- alpha-GaN, B substituting for N (B$_{\mathrm{N}}$): DD-RSH-CAM nearest-neighbor B-N distance (charge state +4) 1.49 Å, off-center displacement of B (charge state +4) 3.05 Å, nearest-neighbor B-Ga distance (charge state 0) 2.03 Å, off-center displacement of B (charge state 0) 0.06 Å, nearest-neighbor B-Ga distance (charge state -1) 1.99 Å, off-center displacement of B (charge state -1) 0.05 Å
- TiCl$_3$* dissociation to TiCl$_2$* + Cl* on the TiN(100) surface exposing both N and Ti: harmonic transition-state theory on optB88-vdW//rev-vdW-DF2 (remark: the same calculation in rev-vdW-DF2 missed its lab check on barriers) lg(k$_{fwd}$/s⁻¹) at 200 °C 3.3, lg(k$_{fwd}$/s⁻¹) at 300 °C 4.9, lg(k$_{fwd}$/s⁻¹) at 400 °C 6.0, log10 of the reverse reaction rate per site in s⁻¹ at unit coverages and 300 °C 8.9
- solution-phase equilibrium SO$_3$²⁻ + [Zn(H$_2$O)$_6$]²⁺ ⇌ [Zn(SO$_3$)(H$_2$O)$_5$]⁰ + H$_2$O (solvent: water), ligand, in any protonation state: sulfite: ωB97M-V/SMD//B3LYP-D4 with 12 explicit outer waters plus a DLPNO-CCSD(T) correction found without them (remark: the same calculation in ωB97M-V/SMD missed its lab check; the method's mean absolute error on like measurements is 2.3 log units) log10 of the stability constant at 25 °C 5.9
- Rh$_3$Y$_2$Ge (space group R$\bar{3}$m): HSE06 (remark: not checked against measurements) areal ballistic conductance for transport normal to the (0001) plane 0.742 ×10¹⁵ S/m², areal ballistic conductance for transport normal to the (10$\bar{1}$0) plane 0.425 ×10¹⁵ S/m², areal ballistic conductance for transport normal to the (11$\bar{2}$0) plane 0.413 ×10¹⁵ S/m², areal ballistic conductance for transport normal to the (10$\bar{1}$1) plane 0.482 ×10¹⁵ S/m², average Sharvin conductance per unit area over all plane orientations 0.542 ×10¹⁵ S/m²
- gas-phase reaction ReF4 → ReF3 + F: a collision-limit estimate on ωB97M(2)//PBE0-D3(BJ) (remark: not checked against measurements) log10(k∞,max/s⁻¹) at 200 °C -32.7, log10(k∞,max/s⁻¹) at 300 °C -24.0, log10(k∞,max/s⁻¹) at 400 °C -17.9
- polar orthorhombic (Pca21) ZrO$_2$ with Ca on 3.12% of the cation sites and compensating vacancies on 1.56% of the O sites, (001) film at +1% biaxial strain, one quasi-random Zr31CaO63 cell, single domain, axis 1 the long one and 3 along the polarization as counted from fluorite: r2SCAN+rVV10 clamped-ion piezoelectric constant e33 0.59 C m⁻², e33^int -2.38 C m⁻², clamped-ion component C33 of the elastic tensor 406 GPa
- diamond-cubic Ge, substitutional P (P$_{\mathrm{Ge}}$), at the measured lattice, charge +1, Td symmetry: r2SCAN mean bond length d_P–Ge from the defect P to its 4 nearest Ge atoms (64-atom host supercell, 1×1×1 k-mesh) 2.421 Å, net μ$_{spin}$ 0 μ_B
- amorphous In-Ga-O with In:Ga = 1:1, nearest metal to an H on metal at an O vacancy holding one H (charge +1): HSE06 ΔSCF on r2SCAN geometries (remark: not checked against measurements; a learned potential made the glass; some sites include a lasting rearrangement of the glass) 1σ spread of the Ga 2p core-level binding-energy shift over 8 sites where that atom is Ga 0.19 eV, 1σ spread of the In 3d core-level binding-energy shift over 4 sites where that atom is In 0.22 eV
- single Rh adatom at a B-type step on Rh(111) with Cu in every other edge site: r2SCAN+rVV10 (remark: this method missed its lab check on barriers; the adatom is metastable, as it's lower once it enters or rearranges the surface; the slab's magnetism may be an artefact; the added element's arrangement is assumed) upper-terrace diffusion barrier (hopping) 0.227 eV, step-edge diffusion barrier (hopping along the step's foot) 0.532 eV, energy barrier for an adatom at the upper step edge to hop down to the lower terrace 0.942 eV, ΔE$_{ES}$ for the hopping mechanism, E$_{TS}$(descent) − E$_{TS}$(terrace) 0.777 eV, step-edge exchange barrier for downward transport, referenced to the adatom at the upper edge 0.081 eV, ΔE$_{ES}$ for the exchange mechanism, E$_{TS}$(descent) − E$_{TS}$(terrace) -0.083 eV
- surface decomposition of CH$_2$CH* to CH$_2$C* + H* on the Si termination of Mo$_3$Si(110): RPBE//rev-vdW-DF2 (remark: not checked against measurements) surface reaction energy ΔE, each adsorbate in its own cell 0.39 eV
- CdSrGe (space group Pnma), r2SCAN structure, axes b < a < c: LAK + Boltzmann transport with a constant mean free path (remark: not checked against measurements; its Fermi surface is small, so slight doping could change this greatly) transverse orbital magnetoresistance ratio averaged over three axes for field times mean free path of 100 T nm 7.8 %, transverse orbital magnetoresistance ratio averaged over three axes for field times mean free path of 1000 T nm 230 %, ordinary (orbital) longitudinal magnetoresistance averaged over three axes at a field–mean-free-path product of 100 T nm 2.0 %, ordinary (orbital) longitudinal magnetoresistance averaged over three axes at a field–mean-free-path product of 1000 T nm 13 %
- second transition state in the aqueous oxidation of the Si-C bond of Si(OH)3-CH3 (a cluster model of a low-k organosilicate) by peracetic acid, 3 further explicit waters, etchant at 1 mol/L, multistep oxidation; at this point: C-O forms, Si-C breaks, O-O breaks and H transfer: B3LYP-D4/C-PCM Si–C_LG distance (LG: leaving group) 2.047 Å, magnitude of the imaginary wavenumber 518 cm^-1